Calculated properties

## URb2O4 (I4/mmm)
r²SCAN+D3(BJ) results
cell volume per atom: 18.7 Å³/atom

## GaRu2Mn (R-3m), +1.5% isotropic strain within the (10-10) plane
HSE12s results
net spin moment: 0.00 μB/atom

## Pt2CoFe3 (P2/m), -3.6% isotropic strain within the (010) plane
PET-OMat-S (machine-learned potential) results
E_strained − E_unstrained: 28.20 meV per atom
half-trace of the in-plane stress tensor (compression negative): -9.717 GPa

## C2H6Br5SeTa (Cmc21), P = 1 GPa
r²SCAN+D3(BJ) results
remark: without LO-TO splitting
highest Γ-point phonon frequency: 3190 cm^-1

## Mo2FePt9 (P4/mmm)
r2SCAN results
S-wave velocity of the polycrystalline material: 2.225 km/s
elastic-constant Debye temperature T_D: 300.8 K

## Sn6CuAu3Ni2 (P-31c), P = 8 GPa
r2SCAN results
length of lattice vector a: 7.030 Å
unit-cell parameter c: 10.44 Å
D_calc: 11.03 g/cc
mean nearest-neighbor separation: 2.577 Å
min. Sn–1NN distance: 2.572 Å
largest Sn–ligand distance in the first coordination shell: 2.799 Å

## C6H18N8O6S2 (P-1), -2.4% biaxial strain in the (001) plane
rVV10 results
remark: doubtful
directional harmonic mean hole mass ⟨1/m_h*⟩⁻¹: 5.954 m_e

## Al5SeS4 (Immm)
HSE06 results
computed electronic band gap: 0.00 eV